| Compound | Symmetry | Functional | Result |
|---|---|---|---|
| trigonal HfMoS3Te | P3m1 | rVV10 | C33 53.52 GPa; C44 8.11 GPa; ν_VRH 0.301 |
| Nb2V2CN3 | P3m1 | GGA-PBEsol | C33 819.6 GPa; C44 235.2 GPa; ν_VRH 0.230; polycrystalline longitudinal sound velocity 9.122 km s⁻¹; shear sound speed (polycrystalline) 5.400 km s⁻¹; elastic Debye temperature θD 835.3 K |
| trigonal ScTi2N3 | P-3m1 | HSE | C33 536.7 GPa; C44 201.2 GPa; ν_VRH 0.219; polycrystalline longitudinal sound velocity 10.18 km s⁻¹; shear sound speed (polycrystalline) 6.104 km s⁻¹; elastic Debye temperature θD 937.1 K |
| hexagonal Ti3Ru3GeSi2 | P-62m | GGA-PBEsol | C33 253.6 GPa; C44 106.0 GPa; ν_VRH 0.313; polycrystalline longitudinal sound velocity 6.679 km s⁻¹; shear sound speed (polycrystalline) 3.485 km s⁻¹; elastic Debye temperature θD 478.2 K |
| tetragonal Ti2W2CN | I-4m2 | GGA-PBEsol | C33 269.1 GPa; C44 98.69 GPa; Drude plasma energy ħω_p averaged over directions 2.777 eV; unscreened plasma energy in the basal plane 3.049 eV; free-carrier plasma energy in the c direction 2.131 eV; direction-averaged resistivity scaling figure of merit (ρ0λ) 14.90 10⁻¹⁶ Ω m² |
| tetragonal ZnPtNi2N | P4/mmm | GGA-PBEsol | C33 231.5 GPa; C44 46.68 GPa; highest zone-center phonon frequency of the computed cell 603.1 1/cm; ν_VRH 0.361; polycrystalline longitudinal sound velocity 5.079 km s⁻¹; shear sound speed (polycrystalline) 2.367 km s⁻¹ |
| SrAgLiGe2 | I-4m2 | GGA-PBEsol | C33 100.5 GPa; C44 42.07 GPa; ν_VRH 0.231; polycrystalline longitudinal sound velocity 4.329 km s⁻¹; shear sound speed (polycrystalline) 2.559 km s⁻¹; elastic Debye temperature θD 308.6 K |
| trigonal MgCd2Bi2 | P-3m1 | WC | C33 71.01 GPa; C44 15.69 GPa; ν_VRH 0.435 |